Computed values

coesite (silica), -2% (100) biaxial strain | r2SCAN | distance from Si to its farthest first-shell neighbor 1.619 Å | lattice strain perpendicular to the (100) planes 1.063 %
W5TaNi2 (P-4m2) | r²SCAN+rVV10 | calculated energy band gap 0.00 eV
Ge4 Hf1 Pt4 Zr2 (#71) | PET-OMat-S (machine-learned potential) | Hill shear modulus 57.40 GPa | Hill-averaged Young's modulus 154.2 GPa | ν$_{VRH}$ 0.343 | speed of sound (longitudinal, polycrystalline) 4.409 km s⁻¹ | v$_t$ (polycrystal) 2.154 km s⁻¹ | Debye temperature Θ$_D$ from the average sound velocity 277.6 K
iridium (Ir) | LDA | N(E) within ~0.2 eV of E$_F$ 0.892 states/eV per atom | mean Fermi velocity ⟨v$_F$⟩ 8.098 10⁵ m/s | Hill shear modulus 257.4 GPa | Hill-averaged Young's modulus 639.3 GPa | elastic stiffness c11 680.3 GPa | elastic stiffness c12 278.6 GPa [experimental value: shear modulus 210 GPa (fcc), Young's modulus 528 GPa (fcc), C11 600 GPa (fcc, 298 K, adiabatic), C12 242 GPa (single crystal, 300 K)]
ordered W$_{0.5}$Mo$_{0.5}$ (#35) | r2SCAN | distance from W to its farthest first-shell neighbor 2.745 Å
Nb6 O16 Pb1 (#38) | PBEsol | volume 12.9 A^3/atom
YCdAl (P63/mmc) | BEEF-vdW | volume 23.1 A^3/atom
Ca4SbSe2Cl (I4/mmm) | PBEsol | formation energy from the elements -1.78 eV/atom
Au2 C1 Zr2 (#166), constrained to the Ti$_2$Au$_2$C lattice | PBEsol | calculated energy band gap 0.00 eV
Ag1 Ga1 Se3 Zn1 (#8) | HSE06 | calculated minimum direct band gap 1.096 eV
gallium(III) selenide (Ga$_2$Se$_3$) (#169), ε$_{biax}$ = +1% in the (10$\bar{1}$0) plane, all other strains zero | PET-OMat-S (machine-learned potential) | strain-induced change in total energy 1.120 meV per atom | average in-plane stress (tensile positive) 0.653 GPa
Mn5 Ni6 Si1 (#71) | r2SCAN | formation energy from the elements -0.34 eV/atom
Au1 Cu2 Mg1 (#119) | HSE06 | volume 14.8 A^3/atom
Al1 As1 Ba6 Sb1 (#174) | r²SCAN-L | N(E) within ~0.2 eV of E$_F$ 0.802 states/eV per atom
HfTiTl4Al6 (I-42m) | r²SCAN+D3(BJ)-ATM | calculated energy band gap 0.00 eV
Cu5 Ti1 (#216), uniaxial [110] strain of +0.5% | EAM (force field) | volume 13.2 A^3/atom
C$_4$H$_8$N$_2$O$_4$ (#12), under +3.6% shear between [100] and [010] | HSE06+D3 | calculated energy band gap 4.43 eV
dizirconium silicide (Zr$_2$Si) (#129) | PBEsol | elastic stiffness c33 296.3 GPa | elastic stiffness c44 75.86 GPa | ν$_{VRH}$ 0.278 | speed of sound (longitudinal, polycrystalline) 5.975 km s⁻¹ | v$_t$ (polycrystal) 3.313 km s⁻¹ | Debye temperature Θ$_D$ from the average sound velocity 411.9 K
In4 N1 P2 Sb1 (#6) | HSE06 | N(E) within ~0.2 eV of E$_F$ 0.095 states/eV per atom
Al3 Co1 Ni3 Pt1 (#99) | WC | N(E) within ~0.2 eV of E$_F$ 0.616 states/eV per atom
Ca1 Pb1 S3 Zn1 (#63) | PBEsol | directional harmonic mean hole mass ⟨1/m$_h$*⟩⁻¹ 0.602 m0
Cd2 Mg6 S5 Te3 (#156), +0.5% (0001) biaxial strain | PBEsol | CBM effective mass 0.22 m0
Bi1 S2 Sn1 Y4 (#10) | HSE06 | N(E) within ~0.2 eV of E$_F$ 0.292 states/eV per atom | Hill shear modulus 41.55 GPa | Hill-averaged Young's modulus 103.8 GPa | ν$_{VRH}$ 0.249 | speed of sound (longitudinal, polycrystalline) 4.543 km s⁻¹ | v$_t$ (polycrystal) 2.626 km s⁻¹
Mg1 Sb2 Sr1 Zn1 (#36) | PET-MAD-S 1.6 (machine-learned potential) | B$_0$ 43 GPa